gas-phase reaction SnMe(NMe2)3 + NH3 → SnMe(NH2)(NMe2)2 + HNMe2 | PBE0-D3(BJ) | absolute value of the TS imaginary frequency 1219 cm⁻¹ | interatomic distance between nitrogen and hydrogen in the transition state, for the bond that breaks 1.319 Å | interatomic distance between tin and nitrogen in the transition state, for the bond that breaks 2.206 Å | N···H separation in the TS structure for the nascent bond 1.263 Å | Sn···N separation in the TS structure for the nascent bond 2.335 Å
gas-phase reaction YI3 + H2O → YI2(OH) + HI | PBE0-D3(BJ) | absolute value of the TS imaginary frequency 148 cm⁻¹ | interatomic distance between oxygen and hydrogen in the transition state, for the bond that breaks 2.172 Å | interatomic distance between yttrium and iodine in the transition state, for the bond that breaks 3.179 Å | I···H separation in the TS structure for the nascent bond 1.637 Å | Y···O separation in the TS structure for the nascent bond 1.998 Å
gas-phase reaction BCl2(StBu) → BCl2(SH) + Me2C=CH2 | PBE0-D3(BJ) | absolute value of the TS imaginary frequency 534 cm⁻¹ | interatomic distance between carbon and hydrogen in the transition state, for the bond that breaks 1.166 Å | interatomic distance between sulfur and carbon in the transition state, for the bond that breaks 2.967 Å | S···H separation in the TS structure for the nascent bond 2.081 Å
gas-phase reaction MoBr5 + NH3 → MoBr4(NH2) + HBr | PBE0-D3(BJ) | absolute value of the TS imaginary frequency 297 cm⁻¹ | interatomic distance between nitrogen and hydrogen in the transition state, for the bond that breaks 1.211 Å | interatomic distance between molybdenum and bromine in the transition state, for the bond that breaks 3.792 Å | Br···H separation in the TS structure for the nascent bond 1.748 Å | Mo···N separation in the TS structure for the nascent bond 2.057 Å
gas-phase reaction W(OEt)6 → W(OH)(OEt)5 + C2H4 | PBE0-D3(BJ) | absolute value of the TS imaginary frequency 1434 cm⁻¹ | interatomic distance between carbon and hydrogen in the transition state, for the bond that breaks 1.269 Å | interatomic distance between oxygen and carbon in the transition state, for the bond that breaks 2.111 Å | O···H separation in the TS structure for the nascent bond 1.461 Å
the gas-phase reaction AlH2(CH2CHCH2) → AlH + CH3CHCH2 | PBE0-D3(BJ) | transition-state imaginary frequency, given as a positive number 938 cm⁻¹ | Al-C separation at the saddle point for the dissociating bond 2.385 Å | Al-H separation at the saddle point for the dissociating bond 1.689 Å | TS C···H distance (bond formation) 1.488 Å
the gas-phase reaction Al(Me-amd)(C2H5)2 → AlH(Me-amd)(C2H5) + C2H4, Me-amd: N,N'-dimethylacetamidinate | PBE0-D3(BJ) | transition-state imaginary frequency, given as a positive number 651 cm⁻¹ | C-H separation at the saddle point for the dissociating bond 1.626 Å | Al-C separation at the saddle point for the dissociating bond 2.236 Å | TS Al···H distance (bond formation) 1.684 Å
the gas-phase reaction Ti(NHtBu)4 → Ti(NH2)(NHtBu)3 + Me2C=CH2 | PBE0-D3(BJ) | absolute value of the TS imaginary frequency 1170 cm⁻¹ | interatomic distance between carbon and hydrogen in the transition state, for the bond that breaks 1.629 Å | interatomic distance between nitrogen and carbon in the transition state, for the bond that breaks 1.550 Å | N···H separation in the TS structure for the nascent bond 1.165 Å
the gas-phase reaction GaH2(OSiMe3) → GaH + SiMe3(OH) | PBE0-D3(BJ) | absolute value of the TS imaginary frequency 1496 cm⁻¹ | interatomic distance between gallium and hydrogen in the transition state, for the bond that breaks 1.626 Å | interatomic distance between gallium and oxygen in the transition state, for the bond that breaks 1.993 Å | O···H separation in the TS structure for the nascent bond 1.384 Å
gas-phase reaction SiCl3(NHEt) → SiCl3(NH2) + C2H4 | PBE0-D3(BJ) | absolute value of the TS imaginary frequency 2006 cm⁻¹ | interatomic distance between carbon and hydrogen in the transition state, for the bond that breaks 1.347 Å | interatomic distance between nitrogen and carbon in the transition state, for the bond that breaks 2.086 Å | N···H separation in the TS structure for the nascent bond 1.413 Å
gas-phase reaction Si(NiPr2)(OMe)3 → Si(NHiPr)(OMe)3 + propene | PBE0-D3(BJ) | absolute value of the TS imaginary frequency 876 cm⁻¹ | interatomic distance between carbon and hydrogen in the transition state, for the bond that breaks 1.734 Å | interatomic distance between nitrogen and carbon in the transition state, for the bond that breaks 1.639 Å | N···H separation in the TS structure for the nascent bond 1.122 Å
gas-phase reaction GeMe3(OiPr) → GeHMe3 + Me2CO | PBE0-D3(BJ) | absolute value of the TS imaginary frequency 542 cm⁻¹ | interatomic distance between carbon and hydrogen in the transition state, for the bond that breaks 1.333 Å | interatomic distance between germanium and oxygen in the transition state, for the bond that breaks 2.274 Å | Ge···H separation in the TS structure for the nascent bond 1.743 Å